## BiSc$_{2}$O$_{2}$ (#139)
DFT (PBEsol) results
resistivity of a square wire of width 8 nm at 300 K: 27.6 uOhm cm

## NaCl-type zirconium monoarsenide
DFT (PBEsol) results
resistivity of a square wire of width 8 nm at 300 K: 41.7 uOhm cm

## Sc5AsSe5 (C2/m)
DFT (PBEsol) results
resistivity of a square wire of width 8 nm at 300 K: 36.3 uOhm cm

## Sc$_{2}$PdCu$_{2}$ (#139)
DFT (PBEsol) results
resistivity of a square wire of width 8 nm at 300 K: 17.7 uOhm cm

## TiNb$_{4}$Mo$_{3}$ (#47)
DFT (PBEsol) results
resistivity of a square wire of width 8 nm at 300 K: 19.6 uOhm cm

## cubic tantalum carbide
DFT (PBEsol) results
resistivity of a square wire of width 8 nm at 300 K: 19.5 uOhm cm

## NiZn$_{3}$ (#139)
DFT (PBEsol) results
resistivity of a square wire of width 8 nm at 300 K: 19.0 uOhm cm

## Sc3Zr2N4 (C2/m)
DFT (PBEsol) results
resistivity of a square wire of width 8 nm at 300 K: 53.9 uOhm cm

## LiMg$_{3}$Pb$_{2}$ (#224)
DFT (PBEsol) results
resistivity of a square wire of width 8 nm at 300 K: 64.1 uOhm cm

## Sc$_{4}$TaN$_{5}$ (#87)
DFT (PBEsol) results
resistivity of a square wire of width 8 nm at 300 K: 27.5 uOhm cm

## ordered Hf$_{0.8}$Zr$_{0.2}$N (#87)
DFT (PBEsol) results
resistivity of a square wire of width 8 nm at 300 K: 17.1 uOhm cm

## KBi2 (Fd-3m)
DFT (PBEsol) results
resistivity of a square wire of width 8 nm at 300 K: 46.5 uOhm cm

## Sc$_{12}$Ni$_{5}$Al (#71)
DFT (PBEsol) results
resistivity of a square wire of width 8 nm at 300 K: 151.0 uOhm cm

## Hf2Zr2C3 (C2/c)
DFT (PBEsol) results
resistivity of a square wire of width 8 nm at 300 K: 40.7 uOhm cm

## MgNi$_{3}$Si$_{2}$ (#194)
DFT (PBEsol) results
resistivity of a square wire of width 8 nm at 300 K: 16.0 uOhm cm

## SrHg2In2 (I4/mmm)
DFT (PBEsol) results
resistivity of a square wire of width 8 nm at 300 K: 30.0 uOhm cm

## SrAu$_{2}$Sb$_{2}$ (#11)
DFT (PBEsol) results
resistivity of a square wire of width 8 nm at 300 K: 56.5 uOhm cm

## Ba$_{2}$In$_{7}$Ge (#115)
DFT (PBEsol) results
resistivity of a square wire of width 8 nm at 300 K: 43.2 uOhm cm

## Hf$_{2}$NbTe$_{2}$ (#139)
DFT (PBEsol) results
resistivity of a square wire of width 8 nm at 300 K: 37.7 uOhm cm

## NaHf$_{4}$N$_{5}$ (#71)
DFT (PBEsol) results
resistivity of a square wire of width 8 nm at 300 K: 34.2 uOhm cm

## Ba$_{3}$Cu$_{3}$Si$_{2}$ (#166)
DFT (PBEsol) results
resistivity of a square wire of width 8 nm at 300 K: 82.7 uOhm cm

## NaSn$_{3}$Te$_{4}$ (#65)
DFT (PBEsol) results
resistivity of a square wire of width 8 nm at 300 K: 88.8 uOhm cm

## Ti$_{3}$GeN$_{2}$ (#194)
DFT (PBEsol) results
resistivity of a square wire of width 8 nm at 300 K: 49.0 uOhm cm

## Nb$_{3}$GaC$_{2}$ (#194)
DFT (PBEsol) results
resistivity of a square wire of width 8 nm at 300 K: 60.9 uOhm cm

## Sc$_{2}$WC$_{2}$ (#12)
DFT (PBEsol) results
resistivity of a square wire of width 8 nm at 300 K: 44.1 uOhm cm

## Zr$_{2}$PS$_{2}$ (#166)
DFT (PBEsol) results
resistivity of a square wire of width 8 nm at 300 K: 59.4 uOhm cm

## β1-NdMg$_{3}$
DFT (PBEsol) results
resistivity of a square wire of width 8 nm at 300 K: 38.1 uOhm cm

## LaNi2GeAs (P4/nmm)
DFT (PBEsol) results
resistivity of a square wire of width 8 nm at 300 K: 34.4 uOhm cm

## HfTi$_{2}$O (#65)
DFT (PBEsol) results
resistivity of a square wire of width 8 nm at 300 K: 26.9 uOhm cm

## rock-salt zirconium carbide (#225)
DFT (PBEsol) results
resistivity of a square wire of width 8 nm at 300 K: 42.7 uOhm cm

## Hf$_{6}$C (#148)
DFT (PBEsol) results
resistivity of a square wire of width 8 nm at 300 K: 68.0 uOhm cm

## Cs$_{3}$Cd$_{7}$ (#65)
DFT (PBEsol) results
resistivity of a square wire of width 8 nm at 300 K: 157.4 uOhm cm